Task: estimate the harmonic transition-state theory on r2SCAN+rVV10//rev-vdW-DF2 result for cyclo[C(C(CH)(CH₃))CHCHC(CH₃)CHCH]_ad + O_ad → cyclo[C(C(C)(CH₃))CHCHC(CH₃)CHCH]_ad + OH_ad on the (0001) surface of Ru (remark: the same calculation in rev-vdW-DF2 missed its lab check on barriers).
Answer: log10 of the forward rate constant in s⁻¹ at 200 °C, per site at unit coverages -2.8, log10 of the forward rate constant in s⁻¹ at 300 °C, per site at unit coverages 0.0, log10 of the forward rate constant in s⁻¹ at 400 °C, per site at unit coverages 2.0 and log10 of the reverse rate constant in s⁻¹ at 300 °C, per site at unit coverages 4.3

Q: What does harmonic transition-state theory on rev-vdW-DF2 give for the reaction Ni(Me-amd)2* → Ni(CH3NC(CH2)NCH3)(Me-amd)* + H* on Si-terminated NiSi2(111) (Me-amd: N,N'-dimethylacetamidinate) (remark: this method missed its lab check on barriers)?
A: The log10 of the forward rate coefficient in s⁻¹ at 200 °C is 3.3, the log10 of the forward rate coefficient in s⁻¹ at 300 °C is 4.8, the log10 of the forward rate coefficient in s⁻¹ at 400 °C is 5.9, the log10 of the reverse rate constant in s⁻¹ at 300 °C, per site at unit coverages is 5.9 and the log10 of the reactive sticking coefficient at 300 °C is 0.0.

Task: estimate the harmonic transition-state theory on r2SCAN+rVV10//rev-vdW-DF2 result for CHNH(a) → HCN(a) + H(a) on CoAl(110)-Al/Co (remark: the same calculation in rev-vdW-DF2 missed its lab check on barriers; the energy of spin polarization is rev-vdW-DF2's; the slab's lower magnetic state isn't used).
Answer: log10 of the forward rate coefficient in s⁻¹ at 200 °C 0.9, log10 of the forward rate coefficient in s⁻¹ at 300 °C 3.1, log10 of the forward rate coefficient in s⁻¹ at 400 °C 4.7 and log10 of the reverse rate constant in s⁻¹ at 300 °C, per site at unit coverages -3.7

Q: What does harmonic transition-state theory on rev-vdW-DF2 give for the splitting of SiH₃SiH* into SiH₃* and SiH* on the TaSi₂(101̄2) surface with silicon as the outermost layer (remark: this method missed its lab check on barriers)?
A: The log10 of the forward rate coefficient in s⁻¹ at 200 °C is 6.2, the log10 of the forward rate coefficient in s⁻¹ at 300 °C is 7.5, the log10 of the forward rate coefficient in s⁻¹ at 400 °C is 8.3 and the log10 of the reverse rate constant in s⁻¹ at 300 °C, per site at unit coverages is 5.1.

Q: What does harmonic transition-state theory on optB88-vdW//rev-vdW-DF2 give for AlH₃F* + TaF₄* → TaHF₄* + AlH₂F* on Al₃Ta(110) (Al termination) (remark: the same calculation in rev-vdW-DF2 missed its lab check on barriers; the saddle is mainly another motion than the bond's breaking)?
A: The log10 of the forward rate constant in s⁻¹ at 200 °C, per site at unit coverages is 9.8, the log10 of the forward rate constant in s⁻¹ at 300 °C, per site at unit coverages is 10.4, the log10 of the forward rate constant in s⁻¹ at 400 °C, per site at unit coverages is 10.8 and the log10 of the reverse rate constant in s⁻¹ at 300 °C, per site at unit coverages is 8.7.

Q: What does harmonic transition-state theory on r2SCAN+rVV10//rev-vdW-DF2 give for the reaction Ru(acac)2(CO)2* → Ru(acac)(CO)2* + acac* on Ru/Si-terminated CsCl-type RuSi(110) (acac: acetylacetonate) (remark: the same calculation in rev-vdW-DF2 missed its lab check on barriers; DFT didn't follow the whole path)?
A: The log10 of the forward rate coefficient in s⁻¹ at 200 °C is 6.6, the log10 of the forward rate coefficient in s⁻¹ at 300 °C is 7.7, the log10 of the forward rate coefficient in s⁻¹ at 400 °C is 8.4, the log10 of the reverse rate constant in s⁻¹ at 300 °C, per site at unit coverages is -7.1 and the log10 of the reactive sticking coefficient at 300 °C is -2.9.

Task: estimate the harmonic transition-state theory on RPBE//rev-vdW-DF2 result for SiHCl₃(a) → SiHCl₂(a) + Cl(a) on the Mo(111) facet (remark: it probably has a faster way to split; the saddle is mainly another motion than the bond's breaking; the reactant is unbound in this method, so this means little).
Answer: log10 of the forward rate coefficient in s⁻¹ at 200 °C 9.0, log10 of the forward rate coefficient in s⁻¹ at 300 °C 9.6 and log10 of the forward rate coefficient in s⁻¹ at 400 °C 10.0

Task: estimate the harmonic transition-state theory on optB88-vdW//rev-vdW-DF2 result for the reaction SiI3* → SiI2* + I* on Si/Ti-terminated C54-TiSi2(131) (axes a < b < c) (remark: the same calculation in rev-vdW-DF2 missed its lab check on barriers; the path may rise further; the barrier may be far too high, as the path may not begin at the reactant's lowest pose; only an estimate, as no saddle converged; further bonds break past the saddle).
Answer: log10 of the forward rate coefficient in s⁻¹ at 200 °C 8.7, log10 of the forward rate coefficient in s⁻¹ at 300 °C 9.4, log10 of the forward rate coefficient in s⁻¹ at 400 °C 9.8 and log10 of the reverse rate constant in s⁻¹ at 300 °C, per site at unit coverages 5.7

Task: estimate the harmonic transition-state theory on optB88-vdW//rev-vdW-DF2 result for the surface reaction BHOC(CH₃)(CHC(CH₃)(O))_ads → acac_ads + BH_ads on Ir(111) (acac: acetylacetonate) (remark: the same calculation in rev-vdW-DF2 missed its lab check on barriers).
Answer: log10 of the forward rate coefficient in s⁻¹ at 200 °C 5.1, log10 of the forward rate coefficient in s⁻¹ at 300 °C 6.5, log10 of the forward rate coefficient in s⁻¹ at 400 °C 7.5 and log10 of the reverse rate constant in s⁻¹ at 300 °C, per site at unit coverages 7.5

Q: What does harmonic transition-state theory on rev-vdW-DF2 give for the reaction Ni(cyclo[C(CHCH3)CHCHCHCH])* → Ni* + cyclo[C(CHCH3)CHCHCHCH]* on Ni-terminated δ-Ni2Si(100) (axes b < a < c) (remark: this method missed its lab check on barriers)?
A: The log10 of the forward rate coefficient in s⁻¹ at 200 °C is 3.2, the log10 of the forward rate coefficient in s⁻¹ at 300 °C is 4.9, the log10 of the forward rate coefficient in s⁻¹ at 400 °C is 6.2 and the log10 of the reverse rate constant in s⁻¹ at 300 °C, per site at unit coverages is 9.1.

Q: What does harmonic transition-state theory on rev-vdW-DF2 give for Ta(NH₂)F₃* → Ta(NH₂)F₂* + F* on the N-terminated ε-TaN(101̄1) surface (remark: this method missed its lab check on barriers)?
A: The log10 of the forward rate coefficient in s⁻¹ at 200 °C is 7.0, the log10 of the forward rate coefficient in s⁻¹ at 300 °C is 8.2, the log10 of the forward rate coefficient in s⁻¹ at 400 °C is 9.0 and the log10 of the reverse rate constant in s⁻¹ at 300 °C, per site at unit coverages is 2.9.

Task: estimate the harmonic transition-state theory on RPBE//rev-vdW-DF2 result for the decomposition CHNH₂* → CNH₂* + H* over MnP-structured RhSi (011), Si termination, axes b < a < c.
Answer: log10 of the forward rate coefficient in s⁻¹ at 200 °C -2.2, log10 of the forward rate coefficient in s⁻¹ at 300 °C 0.4, log10 of the forward rate coefficient in s⁻¹ at 400 °C 2.2 and log10 of the reverse rate constant in s⁻¹ at 300 °C, per site at unit coverages 5.1

Q: What does harmonic transition-state theory on r2SCAN+rVV10//rev-vdW-DF2 give for Al(CH₃)Cl(a) → Al(CH₃)(a) + Cl(a) on NiAl(110)-Al/Ni (remark: the same calculation in rev-vdW-DF2 missed its lab check on barriers; no saddle was found on the path)?
A: The log10 of the forward rate coefficient in s⁻¹ at 200 °C is 9.9, the log10 of the forward rate coefficient in s⁻¹ at 300 °C is 10.6 and the log10 of the forward rate coefficient in s⁻¹ at 400 °C is 11.1.

Task: estimate the harmonic transition-state theory on optB88-vdW//rev-vdW-DF2 result for CH₃I* → CH₃* + I* on the Si-terminated CoSi₂(111) surface (remark: the same calculation in rev-vdW-DF2 missed its lab check on barriers).
Answer: log10 of the forward rate coefficient in s⁻¹ at 200 °C 5.9, log10 of the forward rate coefficient in s⁻¹ at 300 °C 7.1, log10 of the forward rate coefficient in s⁻¹ at 400 °C 8.0, log10 of the reverse rate constant in s⁻¹ at 300 °C, per site at unit coverages -5.6 and log10 of the reactive sticking coefficient at 300 °C -4.8

Q: What does harmonic transition-state theory on RPBE//rev-vdW-DF2 give for the reaction W(CH3NCH2)(N(CH3)2)* → W(N(CH3)2)* + CH3NCH2* on W(110)?
A: The log10 of the forward rate coefficient in s⁻¹ at 200 °C is 1.1, the log10 of the forward rate coefficient in s⁻¹ at 300 °C is 3.3, the log10 of the forward rate coefficient in s⁻¹ at 400 °C is 4.8 and the log10 of the reverse rate constant in s⁻¹ at 300 °C, per site at unit coverages is 7.6.

Task: estimate the harmonic transition-state theory on RPBE//rev-vdW-DF2 result for the reaction 2 NH2* → NH3* + NH* on Mo/N-terminated β-Mo2N(001) (remark: the barrier may be too low, as DFT didn't follow the whole path).
Answer: log10 of the forward rate constant in s⁻¹ at 200 °C, per site at unit coverages 7.3, log10 of the forward rate constant in s⁻¹ at 300 °C, per site at unit coverages 8.3 and log10 of the forward rate constant in s⁻¹ at 400 °C, per site at unit coverages 9.0

Task: estimate the harmonic transition-state theory on r2SCAN+rVV10//rev-vdW-DF2 result for the surface reaction Al(C₂H₅)₃(ads) + CuCl(ads) → Al(C₂H₅)₃Cl(ads) + Cu(ads) on Al-terminated θ-CuAl₂(001) (remark: the same calculation in rev-vdW-DF2 missed its lab check on barriers; further bonds break past the saddle).
Answer: log10 of the forward rate constant in s⁻¹ at 200 °C, per site at unit coverages 5.3, log10 of the forward rate constant in s⁻¹ at 300 °C, per site at unit coverages 6.4 and log10 of the forward rate constant in s⁻¹ at 400 °C, per site at unit coverages 7.2

Task: estimate the harmonic transition-state theory on RPBE//rev-vdW-DF2 result for the reaction H2* + Cl* → HCl* + H* on Si-terminated hexagonal MoSi2(10-11) (remark: the surface itself rearranges).
Answer: log10 of the forward rate constant in s⁻¹ at 200 °C, per site at unit coverages -4.0, log10 of the forward rate constant in s⁻¹ at 300 °C, per site at unit coverages -1.7, log10 of the forward rate constant in s⁻¹ at 400 °C, per site at unit coverages -0.1 and log10 of the reverse rate constant in s⁻¹ at 300 °C, per site at unit coverages 4.7

Q: What does harmonic transition-state theory on RPBE//rev-vdW-DF2 give for the reaction AlHF* → AlF* + H* on Rh(111) (remark: a bond is so stretched that an adsorbate may be little more than its pieces)?
A: The log10 of the forward rate coefficient in s⁻¹ at 200 °C is 13.0, the log10 of the forward rate coefficient in s⁻¹ at 300 °C is 13.1 and the log10 of the forward rate coefficient in s⁻¹ at 400 °C is 13.1.

Task: estimate the harmonic transition-state theory on optB88-vdW//rev-vdW-DF2 result for Al(CH₃CH(CH₂)CH₃)(Cp)_ads → Al(Cp)_ads + CH₃CH(CH₂)CH₃_ads on RhAl(110) (Al/Rh termination, Cp = cyclopentadienyl) (remark: the same calculation in rev-vdW-DF2 missed its lab check on barriers).
Answer: log10 of the forward rate coefficient in s⁻¹ at 200 °C 4.7, log10 of the forward rate coefficient in s⁻¹ at 300 °C 6.4, log10 of the forward rate coefficient in s⁻¹ at 400 °C 7.5 and log10 of the reverse rate constant in s⁻¹ at 300 °C, per site at unit coverages 5.2

Task: estimate the harmonic transition-state theory on RPBE//rev-vdW-DF2 result for the reaction CH3NCH2* → CH3NCH* + H* on Cu(111).
Answer: log10 of the forward rate coefficient in s⁻¹ at 200 °C 0.9, log10 of the forward rate coefficient in s⁻¹ at 300 °C 2.9, log10 of the forward rate coefficient in s⁻¹ at 400 °C 4.4, log10 of the reverse rate constant in s⁻¹ at 300 °C, per site at unit coverages 7.1 and log10 of the reactive sticking coefficient at 300 °C -13.8

Q: What does harmonic transition-state theory on r2SCAN+rVV10//rev-vdW-DF2 give for the reaction HCO* → CO* + H* on Ni/Si-terminated NiSi(111) (remark: the same calculation in rev-vdW-DF2 missed its lab check on barriers; a much lower path may exist)?
A: The log10 of the forward rate coefficient in s⁻¹ at 200 °C is -1.7, the log10 of the forward rate coefficient in s⁻¹ at 300 °C is 1.2, the log10 of the forward rate coefficient in s⁻¹ at 400 °C is 3.2 and the log10 of the reverse rate constant in s⁻¹ at 300 °C, per site at unit coverages is 4.7.

Q: What does harmonic transition-state theory on optB88-vdW//rev-vdW-DF2 give for the conversion of adsorbed ethylcyclopentadiene to surface-bound ethylcyclopentadienyl and atomic hydrogen on Ni(111) (EtCpH: 1-ethylcyclopentadiene) (remark: the same calculation in rev-vdW-DF2 missed its lab check on barriers)?
A: The log10 of the forward rate coefficient in s⁻¹ at 200 °C is 10.3, the log10 of the forward rate coefficient in s⁻¹ at 300 °C is 10.8, the log10 of the forward rate coefficient in s⁻¹ at 400 °C is 11.2, the log10 of the reverse rate constant in s⁻¹ at 300 °C, per site at unit coverages is 4.9 and the log10 of the reactive sticking coefficient at 300 °C is 0.0.

Task: estimate the harmonic transition-state theory on rev-vdW-DF2 result for the elementary step *SiF + *H → *HF + *Si on the Si-terminated (011) surface of PtSi (b < a < c setting) (remark: this method missed its lab check on barriers).
Answer: log10 of the forward rate constant in s⁻¹ at 200 °C, per site at unit coverages -7.5, log10 of the forward rate constant in s⁻¹ at 300 °C, per site at unit coverages -3.9, log10 of the forward rate constant in s⁻¹ at 400 °C, per site at unit coverages -1.3 and log10 of the reverse rate constant in s⁻¹ at 300 °C, per site at unit coverages 11.5

Q: What does harmonic transition-state theory on r2SCAN+rVV10//rev-vdW-DF2 give for CH₃CCH(ads) → CH₃CC(ads) + H(ads) on Al-terminated γ-TiAl(110) (remark: the same calculation in rev-vdW-DF2 missed its lab check on barriers; the slab's lower magnetic state isn't used)?
A: The log10 of the forward rate coefficient in s⁻¹ at 200 °C is 8.5, the log10 of the forward rate coefficient in s⁻¹ at 300 °C is 9.4, the log10 of the forward rate coefficient in s⁻¹ at 400 °C is 10.0, the log10 of the reverse rate constant in s⁻¹ at 300 °C, per site at unit coverages is 5.4 and the log10 of the reactive sticking coefficient at 300 °C is 0.0.

Task: estimate the harmonic transition-state theory on rev-vdW-DF2 result for the reaction CH3Cl* → CH3* + Cl* on Al-terminated Al3Ti(110) (remark: this method missed its lab check on barriers).
Answer: log10 of the forward rate coefficient in s⁻¹ at 200 °C 5.2, log10 of the forward rate coefficient in s⁻¹ at 300 °C 6.5, log10 of the forward rate coefficient in s⁻¹ at 400 °C 7.4, log10 of the reverse rate constant in s⁻¹ at 300 °C, per site at unit coverages -6.3 and log10 of the reactive sticking coefficient at 300 °C -5.5

Task: estimate the harmonic transition-state theory on r2SCAN+rVV10//rev-vdW-DF2 result for the reaction TiI* → Ti* + I* on Si-terminated TiSi(210) (axes b < c < a) (remark: the same calculation in rev-vdW-DF2 missed its lab check on barriers).
Answer: log10 of the forward rate coefficient in s⁻¹ at 200 °C 0.7, log10 of the forward rate coefficient in s⁻¹ at 300 °C 2.8, log10 of the forward rate coefficient in s⁻¹ at 400 °C 4.2 and log10 of the reverse rate constant in s⁻¹ at 300 °C, per site at unit coverages 12.9

Q: What does harmonic transition-state theory on rev-vdW-DF2 give for the reaction CH3N* → CH3* + N* on Si-terminated tetragonal WSi2(112) (remark: this method missed its lab check on barriers)?
A: The log10 of the forward rate coefficient in s⁻¹ at 200 °C is -6.1, the log10 of the forward rate coefficient in s⁻¹ at 300 °C is -2.5, the log10 of the forward rate coefficient in s⁻¹ at 400 °C is 0.0 and the log10 of the reverse rate constant in s⁻¹ at 300 °C, per site at unit coverages is -10.7.

Q: What does harmonic transition-state theory on r2SCAN+rVV10//rev-vdW-DF2 give for Ti(NH₃)Br₂(a) → Ti(NH₃)Br(a) + Br(a) on TiN(100)-N/Ti (remark: the same calculation in rev-vdW-DF2 missed its lab check on barriers)?
A: The log10 of the forward rate coefficient in s⁻¹ at 200 °C is 3.9, the log10 of the forward rate coefficient in s⁻¹ at 300 °C is 5.7 and the log10 of the forward rate coefficient in s⁻¹ at 400 °C is 6.8.

Q: What does harmonic transition-state theory on rev-vdW-DF2 give for MoOCl* → MoO* + Cl* on the Si-terminated Mo₃Si(110) surface (remark: this method missed its lab check on barriers)?
A: The log10 of the forward rate coefficient in s⁻¹ at 200 °C is 3.1, the log10 of the forward rate coefficient in s⁻¹ at 300 °C is 4.7, the log10 of the forward rate coefficient in s⁻¹ at 400 °C is 5.9 and the log10 of the reverse rate constant in s⁻¹ at 300 °C, per site at unit coverages is 10.2.